{"formula": "TiFeCo₂", "sg": "Fm3̄m", "case": "double counting: fixed, kelvin: 600", "xc": "PBEsol+DMFT at 600 K with a fixed double counting, paramagnetic", "paramagnet's gap by DMFT [eV]": 0.0, "paramagnet's largest lasting local moment along one axis by DMFT [μB]": 2.5, "largest instantaneous local moment along one axis by DMFT [μB]": 2.74}